{"compound": "GaAl2AsSb2", "space_group": "I-4m2", "system": "(100) surface, 4.2 Å film", "method": "HISS", "theoretical smallest direct gap [eV]": 2.133}
{"compound": "BaMgSi(010) surface", "space_group": "Pnma", "system": "7.1 Å slab", "method": "HSE06", "theoretical smallest direct gap [eV]": 0.176}
{"compound": "Pb3SnS4", "space_group": "R-3m", "system": "(10-10) surface, 6.0 Å film", "method": "LDA", "remark": "doubtful: the gap is so narrow that the bands may be crossed or inverted", "theoretical smallest direct gap [eV]": 0.157}
{"compound": "SrCa5O6", "space_group": "C2/m", "method": "BLYP+D3(BJ)", "theoretical smallest direct gap [eV]": 3.894}
{"compound": "CdSbSe2I(110) surface", "space_group": "C2/m", "system": "7.9 Å slab", "method": "r²SCAN", "theoretical smallest direct gap [eV]": 1.988}
{"compound": "NbRhCuIn", "space_group": "F-43m", "method": "HISS", "theoretical smallest direct gap [eV]": 1.234}
{"compound": "ScBi3S6", "space_group": "P21/m", "method": "optPBE-vdW", "theoretical smallest direct gap [eV]": 1.248}
{"compound": "InGaAl3As5", "space_group": "Cm", "method": "HSE06", "theoretical smallest direct gap [eV]": 1.893}